Calculated properties

| compound | space group | method | volume per atom [Å³/atom] |
|---|---|---|---|
| ZrCoIn | P-62m | r2SCAN+rVV10 | 17.5 |